compound	space group	system	functional	calculated band gap Eg [eV]	experimental value
FeZn₁₂	Im-3, #204	-	optB88-vdW	0.00	-
Cd5SSeTe3	R3m	+3% biaxial strain in the (0001) plane	LDA	0.18	-
Sn4SSe6Te	P3m1	+3% uniaxial strain along [11-20]	HSE06+D3(BJ)	0.00	-
Ti2Ni6B	Fm-3m	-	TM	0.00	-
antimony selenoiodide	Pnma, #62	(001) in-plane biaxial strain of +2.25%	HSE06@PBE	1.98	unstrained SbSeI (Pnma): optical gap = 1.63 eV (optical absorption)
Pb₃STe₂	Immm, #71	(010) in-plane biaxial strain of +1.5%	HSE06	0.96	-
CsMg₂Cu₂As₃	Pmmm, #47	pressure: 0.5 GPa	HSE06	0.00	-
BiSb₃As₄Te₄	Cm, #8	at the lattice parameters of BiSb₃As₄Se₄	r²SCAN+D3(BJ)	0.00	-